Simulation summary

HSE06 predicts that Mg2HgCdSe4 [P-4m2] has a theoretical minimum direct band gap of 1.23 eV and a theoretical electronic band gap E$_g$ with SOC included of 1.13 eV.

r2SCAN+rVV10 gives P$_2$S$_7$ [P-1] a formation energy from the elements of -0.17 eV per atom.

r2SCAN+D4 gives B$_{15}$AsSe$_{16}$ [Cm] a bulk elastic modulus of 43 GPa.

evGW0 predicts that GaAlN$_2$ (gallium aluminum nitride) [P3m1] has a theoretical bandgap of 4.87 eV.